Computed values

Calculations on the gas-phase reaction H2O + SiCl(OSiH3)3 → HCl + Si(OH)(OSiH3)3 (second reactant: a molecular model of a chloride; surface modeled: silica) with CCSD(T)//ωB97X-D3(BJ) (remark: not checked against measurements) yield an activation enthalpy at 298 K (from separated reactants, singlet path) of 73.9 kJ/mol.
Calculations on an isolated system of one neutral argon atom and one neutral lanthanum atom (lowest-energy electronic solution found, vs. two non-interacting atoms) with scalar-relativistic PBE0 (remark: not checked against measurements) yield an interaction energy (1.2 Å apart) of 84.76 eV, an interaction energy (1.3 Å apart) of 59.12 eV, an interaction energy (1.4 Å apart) of 41.65 eV, an interaction energy (1.5 Å apart) of 29.57 eV, an interaction energy (1.6 Å apart) of 20.99 eV and an interaction energy (1.8 Å apart) of 10.68 eV.
With harmonic transition-state theory on optB88-vdW//rev-vdW-DF2, we obtain for the reaction Ti(Cp)* → Ti* + (Cp)* on Si-terminated C54-TiSi2(111) (remark: the same calculation in rev-vdW-DF2 missed its lab check on barriers) a log10 of the forward rate constant in s⁻¹ (200 °C) of -11.0, a log10 of the forward rate constant in s⁻¹ (300 °C) of -6.8 and a log10 of the forward rate constant in s⁻¹ (400 °C) of -3.9.
With rev-vdW-DF2, we obtain for atomic iodine adsorbed as a layer on Rh(111) (slab area 1.01 × 10⁻¹⁴ cm² per cell) a work function (7.0 per nm²) of 4.82 eV, a mean Bader charge per adsorbate (7.0 per nm²) of -0.08 e, a work function (7.9 per nm²) of 4.99 eV, a mean Bader charge per adsorbate (7.9 per nm²) of -0.05 e, a work function (8.9 per nm²) of 4.61 eV and a mean Bader charge per adsorbate (8.9 per nm²) of -0.06 e.
With detailed balance with unit sticking on RPBE//rev-vdW-DF2, we obtain for CH3NC(CH3)NCH2* on Ni/Si-terminated NiSi(111) (remark: the same calculation in rev-vdW-DF2 missed its lab check on binding energies) a log10 of the desorption rate constant in s⁻¹ (200 °C) of 1.1, a log10 of the desorption rate constant in s⁻¹ (300 °C) of 4.3 and a log10 of the desorption rate constant in s⁻¹ (400 °C) of 6.6.
Calculations on Hf(N(CH3)2)3(NH2) adsorbed on Hf/N-terminated HfN(100) with rev-vdW-DF2 yield a net Bader charge on the adsorbate of -0.69 e, a work function change on adsorption (one adsorbate per 1.54 nm²) of -0.25 eV and a highest harmonic wavenumber of the adsorbate of 3445 cm-1.
With rev-vdW-DF2//r2SCAN+rVV10, we obtain for Sn(NMe2)4 adsorbed on bare InP(110) (coverage 0.68 per nm², reacted: split into SnC6H18N3 (on In) and C2H6N (on P), 1 Sn-N bond opened) (remark: the same calculation in r2SCAN+rVV10 missed its lab check; other products may be lower) a reactive adsorption energy from the gas (negative if exothermic) of -2.34 eV.
Calculations on a single Cu adatom on free-standing pristine monolayer 1H-WSe2 under 2% biaxial tensile strain with HSE06+rVV10 on r2SCAN+rVV10 geometries (remark: not checked against measurements) yield a barrier to pass through the sheet from where it lands of 1.66 eV.
With scalar-relativistic r2SCAN, we obtain for an isolated system of one neutral nickel atom and one neutral gold atom (lowest electronic state found, unrestricted calculation) a net number of unpaired spins (0.35 Å apart) of 1, a net number of unpaired spins (0.4 Å apart) of 1, a net number of unpaired spins (0.45 Å apart) of 1, a net number of unpaired spins (0.5 Å apart) of 1, a net number of unpaired spins (0.6 Å apart) of 1 and a net number of unpaired spins (0.7 Å apart) of 1.
With r2SCAN ΔSCF on r2SCAN+rVV10 geometries, we obtain for a Br atom (in Br3Hf; bonded to Hf; accepting an H bond from O; Br-Hf 2.56 Å; one of 2 alike) of the adsorbed product of the step O-H* + HfBr4 → O-HfBr3* + HBr on α-Al2O3 (0001) (hydroxylated, bridging OH: 15.3 nm⁻²) (adsorbed at an areal density of 0.73/nm²) (remark: its lab check passed, but had no case like this; the product may have lower forms) a core-level Br 3d5/2 binding energy (from the vacuum level of the adsorbate-free surface, calibrated to one measured line) of 73.06 eV.
Calculations on an isolated system of one neutral carbon atom and one neutral scandium atom (μ < 0 if Sc is δ−, lowest-energy electronic solution found) with scalar-relativistic r2SCAN yield a dipole moment (1.4 Å apart) of 5.58 D and a dipole moment (1.5 Å apart) of 5.97 D.
With ωB97M-V//ωB97X-D3(BJ), we obtain for the unimolecular decomposition of the free NCl3 cation to Cl + NCl2⁺ (remark: not checked against measurements) a dissociation energy at 0 K of 1.96 eV.
Calculations on the gas-phase dissociation InMe(NMe3) → In(NMe3) + CH3 with ωB97M-V//ωB97X-D3(BJ) (remark: not checked against measurements) yield a bond dissociation energy at 0 K of 2.35 eV.
With ωB97M-V//PBE0-D3(BJ), we obtain for the gas-phase reaction GaHMe2 → GaMe2 + H (remark: not checked against measurements) a bond dissociation enthalpy at 298 K of 337.3 kJ/mol, a Gibbs energy of reaction at 298 K and 1 bar of 303 kJ/mol, a Gibbs energy of reaction at 500 K and 1 bar of 279 kJ/mol and a Gibbs energy of reaction at 700 K and 1 bar of 254 kJ/mol.
Calculations on CO2 adsorbed on the O-precovered (12.1 nm⁻²), Si-terminated (112) surface of tetragonal MoSi2 (slab area 1.24 × 10⁻¹⁴ cm² per cell) with optB88-vdW//rev-vdW-DF2 (remark: the same calculation in rev-vdW-DF2 missed its lab check on clean surfaces; the surface itself rearranges; the layer has a lower arrangement that the search missed; may include a further rebuilding of the surface) yield an adsorption energy (negative if bound) of -0.39 eV.
Calculations on a vacuum-separated HfO2 (110) slab containing 8 cation planes and constructed from the cubic structure (space group Fm-3m) (H2O uptake: 2 per 36 Å² per face) with r2SCAN+rVV10 (remark: not checked against measurements; the film left that phase as it relaxed, and what it became depends on the search) yield a change from the bulk in the spacing between cation layers 1 and 2 (counted from the surface, mean of both faces) of -16.2 %, a change from the bulk in the spacing between cation layers 2 and 3 (counted from the surface, mean of both faces) of 17.6 %, a change from the bulk in the spacing between cation layers 3 and 4 (counted from the surface, mean of both faces) of -11.8 % and a change from the bulk in the spacing between cation layers 4 and 5 (counted from the surface, mean of both faces) of 15.6 %.